Computed values

θ-CuAl2(110) homojunction with Al/Al2 terminations and an interfacial N coverage of 3.3 atoms nm⁻², listed from the bottom up, close-packed rows parallel
functional: r²SCAN
remark: an idealized interface
minimum N-Al distance: 1.86 angstrom
minimum N-Cu distance: 3.12 angstrom

interstitial N at the Σ3 (112)[1-10] symmetric tilt grain boundary in L12 Al3Sc, 0.61 solute atoms per nm²
functional: r²SCAN
minimum N-Al distance: 1.95 angstrom
minimum N-Sc distance: 2.16 angstrom
GB expansion along the plane normal, referenced to the clean GB: 0.00 angstrom

Al (aluminium) (space group Fm-3m), F-N complex (off-center substitutional F at the Al site, interstitial N), 108-site supercell, 2.74 Å apart, sharing 1 host neighbour, F beside 3 Al, N beside 4 Al
functional: r²SCAN
minimum N-Al distance: 1.85 angstrom

IrAl (space group Pm-3m), N trapped at a vacancy of Ir, N next to 4 Al and 1 Ir
functional: r²SCAN
remark: the real crystal is probably full of vacancies, unlike this ideal one
minimum N-Al distance: 1.94 angstrom
minimum N-Ir distance: 2.08 angstrom
distance from N to the nearest ideal Ir lattice site (vacant): 1.20 angstrom

PtAl2 (platinum dialuminide) (space group Fm-3m), V_Al–N complex, N next to 4 Al, one Pt atom moved from its own site to a site of Al
functional: r²SCAN
minimum N-Al distance: 1.90 angstrom
distance from N to the nearest ideal Pt lattice site (vacant): 1.02 angstrom